Computed values

formula & case & theory & remark & log10(k$_f$/s⁻¹) with zero-point energy correction at 125 °C & log10(k$_f$/s⁻¹) with zero-point energy correction at 400 °C & log10(k$_{rev}$/s⁻¹) with zero-point energy correction at 125 °C & log10(k$_{rev}$/s⁻¹) with zero-point energy correction at 400 °C \\
\hline
V_O near the SiO$_2$/Si(001) interface, model 3 & 0.9 Å into the Si from interface 1, total charge 0, reaction: among the atoms of Si-Si + NH3, a step that breaks N-H and forms Si-H & r²SCAN + transition-state theory with a kT/h prefactor & one path at one site in one model; a more direct path may be much lower; not checked against measurements & 9.7 & 11.2 & 3.1 & 7.4 \\
Ge dangling bond bonded to two Si atoms and one Ge atom near the interface between SiO$_2$ and fully relaxed Si$_{0.75}$Ge$_{0.25}$(001) & 1.4 Å into the Si0.75Ge0.25 from interface 1, total charge 0, reaction: Ge• + HF → Ge-F + H & r²SCAN + transition-state theory with a kT/h prefactor & one path at one site in one model; the released atom ends up bonded, not free; not checked against measurements & -5.6 & 2.2 & 0.1 & 5.6 \\